r2SCAN shifted to the HSE06 gap gives NaSbO2F2 in P21/c an onset of direct absorption at 1 per μm of 4.80 eV, a calculated onset above band gap of 0.26 eV, an onset of direct absorption at 10 per μm of 5.46 eV, a direct absorption at 589 nm of 0.00 per μm and an efficiency of an ideal solar cell 0.5 μm thick by direct absorption of 0.0 %.
r2SCAN shifted to the HSE06 gap predicts that K3 Np2 O9 Pa1 in P-3m1 has an onset of direct absorption at 1 per μm of 3.04 eV, a calculated onset above band gap of 0.11 eV, an onset of direct absorption at 10 per μm of 4.97 eV, a direct absorption at 589 nm of 0.00 per μm and an efficiency of an ideal solar cell 0.5 μm thick by direct absorption of 3.6 %.
r2SCAN+rVV10 shifted to the HSE06 gap gives β-K2SO4-type Cs2ZnCl4 an onset of direct absorption at 1 per μm of 6.26 eV, a calculated onset above band gap of 0.10 eV, an onset of direct absorption at 10 per μm of 6.95 eV, a direct absorption at 589 nm of 0.00 per μm and an efficiency of an ideal solar cell 0.5 μm thick by direct absorption of 0.0 %.
r2SCAN+rVV10 shifted to the HSE06 gap gives C4H2O3 in P212121 an onset of direct absorption at 1 per μm of 4.53 eV, a calculated onset above band gap of 0.20 eV, an onset of direct absorption at 10 per μm of 5.01 eV, a direct absorption at 589 nm of 0.00 per μm and an efficiency of an ideal solar cell 0.5 μm thick by direct absorption of 0.0 %.
r2SCAN+rVV10 shifted to the HSE06 gap predicts that C2H10CeCl3O3 in P-1 has an onset of direct absorption at 1 per μm of 6.73 eV, a calculated onset above band gap of 2.09 eV, an onset of direct absorption at 10 per μm of 8.22 eV, a direct absorption at 589 nm of 0.00 per μm and an efficiency of an ideal solar cell 0.5 μm thick by direct absorption of 0.0 %.
r2SCAN+rVV10 shifted to the HSE06 gap gives ordered CdBr0.5Cl1.5 in Pm an onset of direct absorption at 1 per μm of 4.64 eV, a calculated onset above band gap of 0.26 eV, an onset of direct absorption at 10 per μm of 5.51 eV, a direct absorption at 589 nm of 0.00 per μm and an efficiency of an ideal solar cell 0.5 μm thick by direct absorption of 0.0 %.
r2SCAN shifted to the HSE06 gap + spin-orbit coupling predicts that At1 Cs1 O8 P2 in C2/m has an onset of direct absorption at 1 per μm of 3.03 eV, a calculated onset above band gap of 0.07 eV, an onset of direct absorption at 10 per μm of 3.20 eV, a direct absorption at 589 nm of 0.00 per μm and an efficiency of an ideal solar cell 0.5 μm thick by direct absorption of 4.1 %.
r2SCAN shifted to the HSE06 gap predicts that F6 Ga1 K2 Tl1 in R-3 has an onset of direct absorption at 1 per μm of 6.18 eV, a calculated onset above band gap of 0.28 eV, an onset of direct absorption at 10 per μm of 6.27 eV, a direct absorption at 589 nm of 0.00 per μm and an efficiency of an ideal solar cell 0.5 μm thick by direct absorption of 0.0 %.
r2SCAN shifted to the HSE06 gap gives ordered YGa1.5Al1.5B4O12 in P1 an onset of direct absorption at 1 per μm of 7.30 eV, a calculated onset above band gap of 0.19 eV, an onset of direct absorption at 10 per μm of 7.95 eV, a direct absorption at 589 nm of 0.00 per μm and an efficiency of an ideal solar cell 0.5 μm thick by direct absorption of 0.0 %.
r2SCAN shifted to the HSE06 gap gives MgTeF6 in R-3 an onset of direct absorption at 1 per μm of 5.74 eV, a calculated onset above band gap of 0.02 eV, an onset of direct absorption at 10 per μm of 5.89 eV, a direct absorption at 589 nm of 0.00 per μm and an efficiency of an ideal solar cell 0.5 μm thick by direct absorption of 0.0 %.
r2SCAN+rVV10 shifted to the HSE06 gap predicts that Ag1 Ca1 S4 Ta1 in Cmcm has an onset of direct absorption at 1 per μm of 2.94 eV, a calculated onset above band gap of 0.18 eV, an onset of direct absorption at 10 per μm of 3.46 eV, a direct absorption at 589 nm of 0.00 per μm and an efficiency of an ideal solar cell 0.5 μm thick by direct absorption of 4.9 %.
r2SCAN shifted to the HSE06 gap + spin-orbit coupling predicts that Cs3(B12H12)At in R-3m has an onset of direct absorption at 1 per μm of 4.52 eV, a calculated onset above band gap of 0.09 eV, an onset of direct absorption at 10 per μm of 5.39 eV, a direct absorption at 589 nm of 0.00 per μm and an efficiency of an ideal solar cell 0.5 μm thick by direct absorption of 0.0 %.
r2SCAN shifted to the HSE06 gap predicts that CaCO3-IIIb in P-1 has an onset of direct absorption at 1 per μm of 7.37 eV, a calculated onset above band gap of 0.27 eV, an onset of direct absorption at 10 per μm of 8.35 eV, a direct absorption at 589 nm of 0.00 per μm and an efficiency of an ideal solar cell 0.5 μm thick by direct absorption of 0.0 %.
r2SCAN+rVV10 shifted to the HSE06 gap gives ordered K0.2Na0.8Br in C2/m an onset of direct absorption at 1 per μm of 5.47 eV, a calculated onset above band gap of 0.01 eV, an onset of direct absorption at 10 per μm of 6.21 eV, a direct absorption at 589 nm of 0.00 per μm and an efficiency of an ideal solar cell 0.5 μm thick by direct absorption of 0.0 %.
r2SCAN shifted to the HSE06 gap predicts that Ag2 Cu3 F8 in C2/m has an onset of direct absorption at 1 per μm of 3.73 eV, a calculated onset above band gap of 0.19 eV, an onset of direct absorption at 10 per μm of 4.43 eV, a direct absorption at 589 nm of 0.00 per μm and an efficiency of an ideal solar cell 0.5 μm thick by direct absorption of 0.4 %.
r2SCAN+U+rVV10 shifted to the HSE06 gap gives C4H6NiO6 in P21/c an onset of direct absorption at 1 per μm of 5.84 eV, a calculated onset above band gap of 0.09 eV, an onset of direct absorption at 10 per μm of 5.89 eV, a direct absorption at 589 nm of 0.00 per μm and an efficiency of an ideal solar cell 0.5 μm thick by direct absorption of 0.0 %.
r2SCAN+U+rVV10 shifted to the HSE06 gap predicts that Cl8 Cu1 Mn2 Tl3 in P-3m1 has an onset of direct absorption at 1 per μm of 3.74 eV, a calculated onset above band gap of 0.16 eV, an onset of direct absorption at 10 per μm of 4.71 eV, a direct absorption at 589 nm of 0.00 per μm and an efficiency of an ideal solar cell 0.5 μm thick by direct absorption of 0.6 %.
r2SCAN shifted to the HSE06 gap predicts that Cs1 O8 Pr1 S2 in Pnna (remark: 4f levels left out) has an onset of direct absorption at 1 per μm of 7.41 eV, a calculated onset above band gap of 0.09 eV, an onset of direct absorption at 10 per μm of 7.66 eV, a direct absorption at 589 nm of 0.00 per μm and an efficiency of an ideal solar cell 0.5 μm thick by direct absorption of 0.0 %.
r2SCAN+rVV10 shifted to the HSE06 gap predicts that Ga1 O3 Sb1 in R-3 has an onset of direct absorption at 1 per μm of 4.45 eV, a calculated onset above band gap of 0.44 eV, an onset of direct absorption at 10 per μm of 4.57 eV, a direct absorption at 589 nm of 0.00 per μm and an efficiency of an ideal solar cell 0.5 μm thick by direct absorption of 0.0 %.
r2SCAN+rVV10 shifted to the HSE06 gap gives C9H7FeO4 in P-1 an onset of direct absorption at 1 per μm of 3.19 eV, a calculated onset above band gap of 0.03 eV, an onset of direct absorption at 10 per μm of 3.73 eV, a direct absorption at 589 nm of 0.00 per μm and an efficiency of an ideal solar cell 0.5 μm thick by direct absorption of 1.6 %.
r2SCAN shifted to the HSE06 gap predicts that Mg1 O6 Th1 U1 in P-31c has an onset of direct absorption at 1 per μm of 4.05 eV, a calculated onset above band gap of 0.30 eV, an onset of direct absorption at 10 per μm of 4.68 eV, a direct absorption at 589 nm of 0.00 per μm and an efficiency of an ideal solar cell 0.5 μm thick by direct absorption of 0.0 %.
r2SCAN shifted to the HSE06 gap gives KCd2P3O10 in P21/m an onset of direct absorption at 1 per μm of 6.36 eV, a calculated onset above band gap of 0.89 eV, an onset of direct absorption at 10 per μm of 7.23 eV, a direct absorption at 589 nm of 0.00 per μm and an efficiency of an ideal solar cell 0.5 μm thick by direct absorption of 0.0 %.
r2SCAN+rVV10 shifted to the HSE06 gap gives Br6 Cs1 Na1 Np1 in P-31c an onset of direct absorption at 1 per μm of 3.30 eV, a calculated onset above band gap of 0.05 eV, an onset of direct absorption at 10 per μm of 3.94 eV, a direct absorption at 589 nm of 0.00 per μm and an efficiency of an ideal solar cell 0.5 μm thick by direct absorption of 0.8 %.
r2SCAN shifted to the HSE06 gap predicts that matlockite-type BaClF in P4/nmm has an onset of direct absorption at 1 per μm of 7.56 eV, a calculated onset above band gap of 0.73 eV, an onset of direct absorption at 10 per μm of 8.16 eV, a direct absorption at 589 nm of 0.00 per μm and an efficiency of an ideal solar cell 0.5 μm thick by direct absorption of 0.0 %.